Simulation summary

According to r²SCAN-D4//ωB97X-D3(BJ), the gas-phase ion-pair formation e⁻ + Ga(CF3)2 → Ga(CF3)⁺ + CF3⁻ + e⁻ (remark: not checked against measurements) has a 0 K thermochemical limit for the reaction of 8.07 eV.
According to B2GP-PLYP-D3(BJ)//ωB97X-D3(BJ), the electron-attachment-induced fragmentation of vapor-phase Zr(O)H2 into ZrH2⁻ and neutral O (remark: not checked against measurements; spin-contaminated) has a 0 K thermochemical limit for the reaction of 7.47 eV.